With PET-MAD-S 1.6 (machine-learned potential), we obtain for orthorhombic AsB4N2P (space group Pmm2, No. 25) a lowest optical phonon frequency at Γ (imaginary shown as negative) of 213.7 cm⁻¹. With DFT (PBEsol), we obtain for orthorhombic Ca3N3Nb (space group Cmcm, No. 63) a transverse elastic wave velocity in the polycrystal of 3.584 km s⁻¹ and a Debye characteristic temperature from elastic data of 464.8 K. Calculations on Ga2CS (space group I-42d) (-3.6% biaxial strain in the (100) plane) with PET-OMAD-S (machine-learned potential) yield a mean atomic volume of 15 A^3/atom. With r2SCAN meta-GGA, we obtain for C15 TaV2 (space group Fd-3m) (-3% uniaxial strain along [110], other dimensions held) (remark: without LO-TO splitting) a maximum zone-center phonon frequency (no LO-TO splitting) of 380 cm⁻¹. Calculations on In3BP2Sb2 (space group Pmm2) with DFT (PBEsol) yield a computed electronic band gap of 0.0 eV. Calculations on trigonal ordered Ga0.75Al0.25As (space group P3m1, No. 156) with HSE06 hybrid DFT yield a computed electronic band gap of 1.4 eV. In the lab, Ga0.75Al0.25As (alloy, F-43m) shows a band gap of 1.81 eV (film, 300 K, direct, reflectivity). Calculations on trigonal CaClPSr (space group P3m1, No. 156) with r2SCAN meta-GGA (remark: without LO-TO splitting) yield a maximum zone-center phonon frequency (no LO-TO splitting) of 256 cm⁻¹. Calculations on KRbAu2 (space group P4/mmm) with DFT (PBEsol) yield an elastic stiffness coefficient c44 of 11.91 GPa, a Poisson's ratio (Voigt–Reuss–Hill average) of 0.331, a longitudinal sound speed in the polycrystalline material of 1.955 km s⁻¹, a transverse elastic wave velocity in the polycrystal of 0.982 km s⁻¹ and a Debye characteristic temperature from elastic data of 104.7 K. Calculations on orthorhombic O6PbSnTi2 (space group Amm2, No. 38) (biaxial ε_∥ = +3.6%, (001) plane) with DFT (PBEsol) (remark: doubtful) yield a mean electronic dielectric constant ε_∞ of 7.379 and a mean long-wavelength refractive index of 2.716. Calculations on cubic Ga4MgO8Zn (space group F-43m, No. 216) with PET-OMat-S (machine-learned potential) yield a mean atomic volume of 11 A^3/atom. With DFT (PBEsol), we obtain for rhombohedral HgLi4N2 (space group R-3m, No. 166) a computed E_g (direct) of 1.352 eV. Calculations on YCo2SiAs (space group Fmm2) with optB86b-vdW yield a net magnetization of 0.2 μB/atom.